Au8Al [I4/mmm], (101) surface, 7.2 Å film
functional: HSEsol
electronic density of states near the Fermi level (within about 0.2 eV): 0.306 states/eV per atom

Ta5Ru6Cu [#71], neutral Vac_Ta center (site 1 of 3), 24 atoms per supercell
functional: r²SCAN
mean outward displacement of first-shell atoms from the defect site: 0.003 angstrom
displacement d_max of the most displaced host atom: 0.093 angstrom

Ta4RhCo [#124], Cu_Co center, 1 out of 4
functional: HSE
ΔE_sub: 0.73 eV

Mg4La2PtAg [#38], (110) face, 3.9 Å slab
functional: HSEsol
remark: doubtful: it includes the strain energy of another functional's geometry
E_surf: 0.94 J/m^2

Ca6SnSiO2 [#225]
functional: GGA-PBEsol
bulk modulus: 63 GPa

Mg2Zn2STe3 [#6], neutral Vac_Zn center (site 2 of 2), 32 atoms per supercell
functional: DD-PBE0
remark: doubtful: a hybrid seldom loses a moment, so this one has probably kept a false state from its start
calculated largest energy gap near the Fermi level: 2.111 eV
total spin moment ms of the cell: 0.000 μB
maximum spin magnetic moment on a single atom: 0.000 μB

cubic Nb3Sn
functional: GGA-PBEsol
cell length a: 5.259 angstrom
measured: a = 5.289 Å (beta-W type, polycrystal, X-ray diffraction)

La2Co2O5 [#15]
functional: N12
magnetization M: 0.37 μ_B/atom

HfSn3S6Se2 [P3m1], neutral Se-on-S antisite (site 5 of 6), 36-atom cell
functional: r²SCAN50
calculated largest energy gap near the Fermi level: 3.530 eV
calculated highest occupied to lowest unoccupied eigenvalue gap: 3.530 eV

Fe3Pt5Co2 [#10]
functional: BEEF-vdW
V/N: 14.0 Å^3/atom

CuC2N3 [Cmcm], Pd substituting for Cu, 1 in 6
functional: GW (G0W0 from r²SCAN)
calculated highest occupied to lowest unoccupied eigenvalue gap: 1.496 eV

NaCl-type GdP, (001) face, 11.3 Å slab
functional: r²SCAN
vacuum work function: 3.95 eV

Sc4Bi2O [I4/mmm], (100) surface, 4.3 Å film
functional: GGA-PBEsol
nearest-neighbor distance averaged over all atoms: 2.445 angstrom
slab thickness between the outermost nuclei: 2.880 angstrom
shortest interatomic distance: 2.143 angstrom

VNiGe [#62], (010) face, 3.6 Å slab
functional: HSE
vacuum work function: 4.55 eV

Pd2PtGe2 [#36], (010) face, 6.8 Å slab
functional: HSE
electronic density of states near the Fermi level (within about 0.2 eV): 0.298 states/eV per atom

Pd3Cu3In2 [Pmmm], Cd substituting for Pd (site 2 of 3), 1 in 12
functional: r²SCAN
cell length a: 3.997 angstrom
length of lattice vector b: 3.956 angstrom
cell parameter along the c axis: 7.665 angstrom
average nearest-neighbor distance at the 12-coordinate dopant site: 2.834 angstrom
volumetric strain based on volume per atom: 1.524 %

SrCa2Cu9 [C2/m], (100) surface, 8.4 Å film
functional: HISS
remark: doubtful: the k-mesh, or the interpolation on it, may be too coarse
electronic density of states near the Fermi level (within about 0.2 eV): 0.279 states/eV per atom

Ta3TiVC5 [#160], neutral Va_C center (site 3 of 5), 40 atoms per supercell, pure elements as reference
functional: HSE
remark: doubtful: it includes the strain energy of another functional's geometry
E_form: 0.81 eV

SrAu3 [R-3m]
functional: vdW-DF3-opt1
remark: doubtful: it includes the strain energy of another functional's geometry
ΔHf: -0.53 eV per atom

Rh3Cu7 [C2/m], (110) surface, 10.5 Å film
functional: HSE
electronic density of states near the Fermi level (within about 0.2 eV): 0.490 states/eV per atom

Sr2Ag4SnGe3 [P-4m2], neutral Ge vacancy (5-fold site), 30-atom cell, from the pure elements
functional: GGA-PBEsol
remark: doubtful
E_form: 1.30 eV

Sr4PbSe5 [#87], (100) face, 19.6 Å slab
functional: r²SCAN
E_surf: 0.50 J/m^2

La2Pd4Ge3As [#99], neutral Vac_Pd center (next to 2 As and 2 Ge), 30 atoms per supercell
functional: r²SCAN
mean outward displacement of first-shell atoms from the defect site: -0.058 angstrom
displacement d_max of the most displaced host atom: 0.062 angstrom

NbVGe2Sb2 [#99], Sc_Nb center, 1 out of 4
functional: GGA-PBEsol
ΔE_sub: -0.56 eV